## intermetallic CaCuBi (P63/mmc)
HSE06 results
remark: doubtful: so small a gap may close between the k-points
calculated Eg: 0.1 eV

## InMnOSe (P4/nmm)
HSE06 results
calculated Eg: 0.0 eV

## Cu2CdSnS2Se2 (Amm2)
evGW0@r2SCAN results
calculated Eg: 0.3 eV

## LiO2I (P42/ncm)
RS-DDH results
calculated Eg: 2.3 eV

## CuAl3P2Te2 (P-4m2)
PBEsol+U+SOC results
calculated Eg: 0.7 eV

## In2Se (C2/m)
HSE06 results
calculated Eg: 0.0 eV

## Ca3SbBrCl2 (P4/mmm)
HSE06 results
calculated Eg: 2.6 eV

## Sn3Ge2SiN8 (R3m), +1% [1-100] uniaxial strain, lateral dimensions fixed
HSE06 results
calculated Eg: 1.9 eV

## gold molybdenum oxide Au2MoO4 (Fd-3m)
PBEsol results
calculated Eg: 0.3 eV

## cesium potassium sulfide CsK3S2 (I-42d)
HSE06 results
calculated Eg: 3.0 eV

## Ag2Sb2SeS5 (Cm), at 1.5 GPa
HSE06 results
calculated Eg: 0.0 eV

## intermetallic YMn2Co2 (I4/mmm), (110) biaxial strain, ε = +1%
vdW-DF2 results
remark: doubtful
calculated Eg: 0.0 eV

## Zn4Te3S (Amm2)
HSE06 results
calculated Eg: 1.6 eV

## W2MoSe3STe2 (P1), Cm ordering, 17% unlike pairs
LDA results
calculated Eg: 0.9 eV

## intermetallic IrCu5 (R32), (10-10) biaxial strain, ε∥ = -2.25%, ε⊥ = 0
HSE12s results
calculated Eg: 0.0 eV

## intermetallic Zr4Cu (C2/m)
vdW-DF-cx results
calculated Eg: 0.0 eV

## beryllium cadmium copper sulfide Be3CdCu3S7 (R3m)
PBEsol results
calculated Eg: 0.0 eV

## Si6Sn5 (C2/c)
HSE06 results
calculated Eg: 0.0 eV

## lutetium tin telluride Lu4SnTe4 (C2/m)
PBEsol results
calculated Eg: 0.0 eV

## intermetallic Pd2Cd (P63/mmc)
HSEsol results
calculated Eg: 0.0 eV

## Ag2HgSnSe3Te (Cm)
PBEsol results
calculated Eg: 0.0 eV

## intermetallic Mg4RuCu3 (P4/mmm)
LAK results
calculated Eg: 0.0 eV

## D022 NbAl3 (I4/mmm), +0.75% shear strain between [100] and [001]
LDA results
calculated Eg: 0.0 eV
measured: unstrained NbAl3 (tI8 (Al3Ti type), I4/mmm): band gap = 0 eV (a metal, no gap)

## Ni3PO7 (R3m)
WC results
remark: not the ground state; doubtful
calculated Eg: 0.0 eV